* MoPd12 (space group Im-3), (001) surface, 11.0 Å film: r2SCAN+SOC workfunction 4.9 eV
* InAl2NP2 (space group Imm2, orthorhombic): SevenNet-0 (machine-learned potential) θD from the mean sound velocity 373.7 K
* AuCoS2 (space group P2/c), (010) surface, 16.6 Å film: DFT-PBEsol γ_surf 0.7 J/m^2
* HfTa3Sb4 (space group R3, rhombohedral): HISS atomic volume 20 A^3/atom
* CdS (cadmium monosulfide) (space group R3m, rhombohedral), v(S)× (site 3 of 3), supercell size: 24 atoms: r2SCAN+D3(BJ) calculated largest gap near EF 1.903 eV, calculated energy separation between the highest filled and lowest empty states 1.903 eV; vs experiment: undoped CdS (wurtzite, P63mc): band gap = 2.45 eV (direct)
* HfCuAl5 (space group P4/mmm), neutral B interstitial, 28-atom cell, from the pure elements: rev-vdW-DF2 (remark: doubtful: it includes the strain energy of another functional's geometry) defect formation enthalpy ΔHf 1.1 eV
* Sc4RhPd2Au (space group R-3m, rhombohedral), (10-10)-oriented surface, 6.7 Å thick film: BEEF-vdW (remark: doubtful: it includes the strain energy of another functional's geometry) γ_surf 1.4 J/m^2
* V8Ga2PbSi (space group I4/mmm, tetragonal): DFT-r2SCAN enthalpy of formation -0.1 eV atom⁻¹
* MgHgO2 (space group C2/c, monoclinic), (001)-oriented surface, 5.3 Å thick film: DFT-r2SCAN γ_surf 0.4 J/m^2
* SrZrPd2 (space group P4/mmm, tetragonal), (110)-oriented surface, 7.2 Å thick film: mBEEF (remark: doubtful) mean density of states in a window of roughly ±0.2 eV centred on EF 0.673 states/eV per atom
* ilmenite-type CuVO3 (space group R-3, rhombohedral): TASK electron effective mass m* 1.64 m0
* CoCu8 (space group I4/mmm), (101) surface, 9.7 Å film: DFT-HSE06 magnetization M 0.2 Bohr magnetons per atom
* Cu3TaNbO8 (space group P1): DFT-PBEsol (remark: not the ground state) vL (polycrystal) 5.216 km s⁻¹, aggregate shear-wave velocity VS 2.733 km s⁻¹, θD from the mean sound velocity 403.7 K
* Sn4Ge3Si5 (space group Pm, monoclinic), v(Ge)× (site 2 of 3), 24-atom simulation cell, with respect to the elemental phases: DFT-r2SCAN (remark: doubtful) defect formation enthalpy ΔHf 2.0 eV
* SrCa2Pt9 (space group R-3m, rhombohedral), Zr(Sr), 1/4 substitution: DFT-PBEsol mean density of states in a window of roughly ±0.4 eV centred on EF 0.609 states/eV per atom
* Mg4Sn3 (space group Immm, orthorhombic), (110)-oriented surface, 7.9 Å thick film: DFT-r2SCAN γ_surf 0.5 J/m^2
* AgBO2 (silver metaborate) (space group I-42d, tetragonal), (110)-oriented surface, 11.5 Å thick film: revTPSS calculated electronic band gap 1.4 eV
* La2AuGa7 (space group P-4m2, tetragonal), Ag(Au), 1/4 substitution: DFT-PBEsol substitutional energy 0.6 eV
* stannite Ag2CdGeSe4 (space group I-42m, tetragonal), Ni(Ag), 1/10 substitution: DFT-r2SCAN a 5.884 Å, c 12.03 Å, average distance from the dopant site to its 4 nearest neighbors 2.376 Å, atomic volume change ΔΩ/Ω0 -1.562 %
* ZrIrNi (space group P2_1/m, monoclinic): DFT-HSE06 atomic volume 16 A^3/atom
* SrRu2BGe2 (space group P4/mmm, tetragonal), v(Sr)×, supercell size: 24 atoms: DFT-PBEsol mean density of states in a window of roughly ±0.4 eV centred on EF 0.239 states/eV per atom
* AlPt13Pd2 (space group P4/mmm), far pair: DFT-HSE06 mean density of states in a window of roughly ±0.4 eV centred on EF 0.943 states/eV per atom
* Ba4Ag2N (space group P2_1/m, monoclinic): DFT-PBEsol (remark: without LO-TO splitting) highest phonon wavenumber at q = 0 (without LO–TO splitting) 356 1/cm
* Pd (palladium), Cu(Pd), 1/27 substitution: DFT-r2SCAN substitutional energy -0.3 eV